Computed values

C solute at the (112̄2)[11̄00] STGB in hcp Ru, with 1.06 solute atoms per square nanometre | RPBE (remark: the same calculation in r2SCAN missed its lab check) | most negative segregation energy among the sites, from the most stable site in bulk Ru (negative = attractive) -0.79 eV